Zn2Ag2MgSr (P-3m1, trigonal) was studied in DFT-PBEsol, where its ΔH_f equals -0.23 eV per atom. The point defect Pb_Al in Al2SrP2 (P63/mmc, hexagonal) (1/12 substitution) was studied in DFT (r2SCAN) (remark: doubtful: the moment doesn't fit the electron count, so bands are partly filled on this k-mesh), where its net magnetic moment of the simulation cell (spin only) equals 0.500 Bohr magnetons and its maximum spin magnetic moment on a single atom equals 0.032 Bohr magnetons. Ga6Co4TiSc (Amm2, orthorhombic) was studied in SCAN+rVV10, where its mean atomic volume equals 13.8 Å^3/atom. An ultrathin sheet of Sn2CdI6 (C2/m, monoclinic) (number of layers: 2) was studied in rVV10, where its cleaving energy equals 0.27 J/m². RhLiK2F6 (Fm-3m, cubic) was studied in SevenNet-0 (machine-learned potential), where its v_L (polycrystal) equals 4.393 km s⁻¹, its v_t (polycrystal) equals 2.104 km s⁻¹ and its Debye temperature derived from elastic moduli equals 293.4 K. Within rVV10, NiCO5 (P1, triclinic) (remark: doubtful: the run may have ended in a false, metastable or unconverged electronic or spin state) is found to have a net spin moment of 0.29 μB per atom. Rh6Hf2C (Fm-3m, cubic) was studied in PET-OMAD-S (machine-learned potential), where its bulk modulus B_0 equals 226 GPa. A neutral Sn-on-Al antisite (site 2 of 2) in Hf12Al3Sn (P4/mmm) (32-atom cell, from the pure elements) was studied in DFT-PBEsol, where its ΔE_f equals -0.12 eV. Within r2SCAN+D3(BJ)-ATM, a (010) slab of stannous oxide (SnO) (P212121, orthorhombic) (13.6 Å thick) is found to have an electron affinity (EA) of 3.66 eV. Experiment gives SnO (P4/nmm) an electron affinity of 3.8 eV (printed film about 4 nm thick, UPS). The neutral point defect V_Rh (site 2 of 2) in Al4Rh3Ru (Pmmm, orthorhombic) (periodic cell with 32 atoms) was studied in DFT-PBEsol, where its density of states within about 0.4 eV of the Fermi energy equals 0.243 states/eV per atom. Within hybrid DFT (HSE06), the neutral point defect Al_i in AlGa3N2As2 (Cm, monoclinic) (32 atoms per supercell, pure elements as reference) (remark: doubtful: it includes the strain energy of another functional's geometry) is found to have a ΔE_f of 0.81 eV. A (100) slab of GaIn4P5 (I-4m2, tetragonal) (6.1 Å thick) was studied in r2SCAN+D3(BJ), where its surface energy σ equals 0.93 J/m². Within MACE-MPA-0 (machine-learned potential), In2Te (C2/m) (remark: doubtful) is found to have a ΔH_f of -0.22 eV per atom. As measured, In2Te (phase not stated) has a formation enthalpy of -19.1 kcal/mol (298 K). The point defect Ge_Si in lithium metasilicate (Li2SiO3) (Cmc21, orthorhombic) (1/6 substitution) was studied in DFT (r2SCAN), where its substitution energy equals 3.73 eV. Within DFT (r2SCAN), a (001) slab of gadolinium disulfide (GdS2) (P21/c, monoclinic) (3.9 Å thick) is found to have an ionization potential (IP) of 6.35 eV. A (001) slab of Ir4CaSi2 (P42/mnm, tetragonal) (5.7 Å thick) was studied in hybrid DFT (HSE06), where its theoretical electronic band gap equals 0.00 eV. Ta2WMo2 (Fmm2) was studied in DFT (LDA), where its density of states within about 0.2 eV of the Fermi energy equals 0.559 states/eV per atom. Within DFT-PBEsol, a neutral Zr interstitial in Zr4AlC3 (P63/mmc) (48-atom cell, from the pure elements) (remark: doubtful) is found to have a ΔE_f of 0.24 eV. Within r2SCAN+D3(BJ), the point defect Sc_Ca in HgCaO2 (P63/mmc, hexagonal) (1/8 substitution) is found to have a theoretical largest spacing between adjacent energy levels near the Fermi level of 2.562 eV and a theoretical E_gap (HOMO-LUMO) of 0.000 eV. The neutral point defect V_Te (site 1 of 3) in Ga8Te3Se4S (Pm, monoclinic) (32 atoms per supercell, pure elements as reference) was studied in r2SCAN+D3(BJ), where its ΔE_f equals 2.61 eV. Within hybrid DFT (HSE06), BaNi2Ga2 (I4/mmm) is found to have a density of states within about 0.4 eV of the Fermi energy of 0.513 states/eV per atom. Hf4FeSi (P4/mcc) was studied in SevenNet-l3i5 (machine-learned potential), where its ΔH_f equals -0.46 eV per atom. Within PET-OMat-S (machine-learned potential), Ti2Co3NiSi2Ge2 (C2) is found to have a G_VRH of 57.69 GPa, a Young's modulus (Voigt–Reuss–Hill average) of 154.6 GPa, an ω_max(Γ) of the simulation cell of 455.6 cm-1, an E_mix (ref. Ti2Co3NiSi4 and Ti2Co3NiGe4, both C222) of 1.475 meV/atom, a Hill-averaged Poisson ratio of 0.340 and a v_L (polycrystal) of 6.015 km s⁻¹. Ga3AlAu2Cu2Zr4 (Cmm2, orthorhombic) was studied in DFT-PBEsol, where its theoretical electronic band gap equals 0.00 eV.